r2SCAN+rVV10 gives Pca2₁ Hf0.5Zr0.5O2 with 6.25% Si on the cation sites ((111) film, -2% epitaxial strain, one Hf15Zr15Si2O64 SQS supercell) an effective coordination number around Si of 5.2, an average length of bonds to Si of 1.787 angstrom, an effective coordination number around Hf of 6.3, an average length of bonds to Hf of 2.101 angstrom, an effective coordination number around Zr of 6.5 and an average length of bonds to Zr of 2.123 angstrom.
r2SCAN+rVV10 gives Si-doped monoclinic ZrO2 (P21/c) with 6.25% of cation sites substituted (stress-free, Zr30Si2O64 SQS supercell, one configuration) an effective coordination number around Si of 4.0, an average length of bonds to Si of 1.667 angstrom, an effective coordination number around Zr of 6.5, an average length of bonds to Zr of 2.132 angstrom, an effective coordination number around O of 3.1 and an average length of bonds to O of 2.077 angstrom.
r2SCAN+rVV10 predicts that P42/nmc HfO2 with 6.25 cation% Si layered plane by plane into adjacent cation planes normal to the polar phase's b-axis (no external stress, supercell composition Hf30Si2O64) has an effective coordination number around Si of 4.0, an average length of bonds to Si of 1.666 angstrom, an effective coordination number around Hf of 6.6, an average length of bonds to Hf of 2.134 angstrom, an effective coordination number around O of 3.0 and an average length of bonds to O of 2.071 angstrom.
r2SCAN+rVV10 predicts that polar orthorhombic (Pca21) ZrO2 with Si on 6.25% of the cation sites and uncompensated vacancies on 3.12% of the O sites (stress-free, one quasi-random Zr30Si2O62 cell) has an effective coordination number around Si of 4.4, an average length of bonds to Si of 1.741 angstrom, an effective coordination number around Zr of 6.4, an average length of bonds to Zr of 2.137 angstrom, an effective coordination number around O of 3.1 and an average length of bonds to O of 2.093 angstrom.